First-principles data

bulk wurtzite (P63mc) AlN by r2SCAN+rVV10 (remark: not checked against measurements) -> volume per cation 20.70 Å³